DFT results

crystal & space group & case & functional & result \\
\hline
La₂CdSnO₆(0 0 1) & P2₁/c & 12.0 Å slab & DFT-PBEsol & mean NN distance 2.132 Å; slab thickness between the outermost nuclei 10.88 Å; smallest interatomic separation 1.986 Å \\
ZrTiS6 & Pm & sheet, 1 layer & PBE+D3(BJ) & mean NN distance 2.300 Å; separation of the outermost nuclei along the surface normal 5.799 Å; lattice parameter a 3.494 Å; unit-cell edge length b 5.012 Å \\
TaNb2C3 & P-3m1 & (10-10) surface, 8.2 Å film & DFT-PBEsol & mean NN distance 2.083 Å; slab thickness between the outermost nuclei 6.960 Å; smallest interatomic separation 2.011 Å \\
MoCoNiCu(1 0 0) & I4̄m2 & 7.2 Å slab & DFT-PBE & mean NN distance 2.448 Å; slab thickness between the outermost nuclei 5.573 Å; smallest interatomic separation 2.399 Å \\